DFT results

formula & system & functional & remark & result \\
\hline
CH2C(C)CH adsorbed on η2-CuAl(001) terminated by Al and Cu (axes b < c < a) & - & rev-vdW-DF2 & - & shortest C–Al bond length between adsorbate and surface 1.92 Å; shortest C–Cu bond length between adsorbate and surface 1.96 Å; longest C–C bond in the adsorbed species 1.47 Å; length of the longest C-H bond within the adsorbed species 1.10 Å \\
AlI3* → AlI2* + I* on Al/Ir-terminated IrAl(110) with 2.9 preadsorbed PF3 per nm² & 1.02 nm² surface supercell & rev-vdW-DF2 & this method missed its lab check on clean surfaces' barriers; an adsorbed state may be short-lived; the saddle has no imaginary mode on a rigid slab; the layer rearranges into a higher form than its reference, and a lower one may exist & activation energy from the adsorbed reactant 0.07 eV \\
H out-diffusion at the Ru(10-11) surface & 1.5 H nm⁻², initial state: lowest-energy site 2.15–4.3 Å deep, final state: lowest-energy site ≤ 2.15 Å deep & r²SCAN+rVV10 on rescaled rev-vdW-DF2 geometries & the same calculation in rev-vdW-DF2 missed its lab check & overall activation energy (no ZPE) 0.52 eV \\
Si vacancy with added H near the interface of nitrided SiO2 on 4H-SiC(11-20) & 2.2 Å from interface 1, 4H-SiC side & r2SCAN & one site in one model; the passivant doesn't stay bonded at the defect; the defect moves or rebonds away from this site; includes a wider rearrangement of the stack; its depth differs with its charge; a broken-symmetry spin state; the same calculation in HSE06 missed its lab check & +2/0 trap level above the valence band edge of 4H-SiC 0.40 eV \\